Computed values

Hf2Sn2S7Se (space group Pm), Al substituting for Sn (next to 4 S and 2 Se), 1 in 4 | r2SCAN+D3(BJ) | calculated energy of the lowest unoccupied state relative to the highest occupied state: 0.000 eV
As7BGa5In (space group No. 160) | HISS | calculated energy of the lowest unoccupied state relative to the highest occupied state: 0.099 eV